Compound	Theory	Remark	Dissociation energy at 0 K [eV]
gas-phase dissociation SbMe2(NEtMe)⁺ → SbMe(NEtMe) + CH3⁺	ωB97M-V//ωB97X-D3(BJ)	not checked against measurements	5.02